Computed values

Ba2SrWO6 (P2_1/c)
functional: r²SCAN
net magnetic moment: 0.00 μB/atom

LuPt2Au (I-4m2)
functional: r²SCAN
density: 18.15 g/cm³
cohesive energy: 5.71 eV/atom
states at Fermi level: 0.249 per eV per atom

BiGeTe (P4/nmm), wavelength: 250, thickness: 10
functional: r2SCAN, from the optical spectrum
plasma energy of the free electrons: 4.34 eV

CsYCdSe3 (Cmcm)
functional: r2SCAN+rVV10
lowest optical vibration: 40 cm⁻¹
highest vibration at Γ, with the longitudinal shift: 225 cm⁻¹
total width of the hyperbolic ranges: 102 cm⁻¹
lowest polar vibration: 55 cm⁻¹

matlockite-type CaBrF
functional: r²SCAN
density: 3.73 g/cm³
energy above competing phases: -24 meV/atom
cohesive energy: 4.73 eV/atom

PbI2 (C2/m)
functional: r2SCAN+rVV10
static dielectric constant: 24.7
observed: PbI2 (P-3m1): static permittivity = 20.8 (at 0.5-1 MHz)

AlOI (Pca2_1), gap: G0W0, wavelength: 230, thickness: 500
functional: an independent-particle absorption spectrum (r2SCAN+rVV10, shifted to G0W0's gap)
Abbe number: 40.6

TaO2F (Pmma)
functional: HSE
net magnetic moment: 0.00 μB/atom

ScTiGe (P4/nmm)
functional: GGA-PBEsol
density: 5.09 g/cm³
states at Fermi level: 0.81 per eV per atom

ThNiSi2 (Cmcm)
functional: PBEsol, at 300 K with vibrations
volume at 300 K with vibrations by PBEsol: 17.11 Å³ per atom

YNb7Zn2 (P4/mmm)
functional: r²SCAN
phonon-limited resistivity at 300 K along the best direction in r2SCAN: 54.38 μΩ cm
ratio of the highest to the lowest resistivity by direction in r2SCAN: 4.3
phonon-limited resistivity at 77 K by Ziman's formula in r2SCAN: 13.85 μΩ cm
rise of the phonon-limited resistivity with temperature at 300 K in r2SCAN: 0.351 % per K
Drude lifetime of the electrons at 300 K in r2SCAN: 2.9 fs
plasma energy in r2SCAN: 4.84 eV

K2YScSe4 (P2/m)
functional: r2SCAN+rVV10
formation energy: -1.97 eV/atom